DFT results

formula  space group  case  theory  remark  volume [Å³/atom]
Tl2MnSnS4  I-42m, #121  -  MACE-MPA-0 (machine-learned potential)  -  27
Cd2HgZnSe4  Cm  -0.8% biaxial strain in the (001) plane  hybrid DFT (HSE06)  -  27
LiLa2FeO6  R-3, #148  -  r2SCAN+rVV10  not the ground state  11
CuTlSSe  I212121, #24  -  r2SCAN+D4  -  24